Calculated properties

With a mean-field microkinetic model on optB88-vdW//rev-vdW-DF2 (worse than guessing on published processes), we obtain for thermal ALD of Ni on Ni(111) from Ni(EtCp)2, then O2, then CH3OH (doses: 10 Pa for 2 s then 100 Pa for 10 s then 100 Pa for 10 s, with 5 s purges) (remark: this model missed its lab check; the model has no sink for the precursor's carbon, so any that stays limits growth; saturation is unsure, as dense layers rebuild the surface; self-limited growth) a net Ni growth per cycle at 200 °C of 0.71 atoms/nm², a net Ni growth per cycle at 300 °C of 1.8 atoms/nm² and a net Ni growth per cycle at 400 °C of 1.7 atoms/nm².